Computed values

r²SCAN on r²SCAN+rVV10 geometries run on a-Si3N4 surface at coverages of 4.3 nm⁻² for NH2 and 4.3 nm⁻² for NH, N atom (bonded to 2 H and N; donating an H bond to N) of intact adsorbed N2H4, coverage 0.86 per nm² (remark: one small patch, and a learned potential made the glass; the surface is metastable, as it has a lower form) finished: atoms-in-molecules (AIM) charge on N in the ground state = -0.83 e, Bader charge on N in the core-hole state, including the charge of the hole = -0.89 e, number of electrons gained by the adsorbate on core-hole formation from Bader analysis, which overestimates the charge transfer = 0.21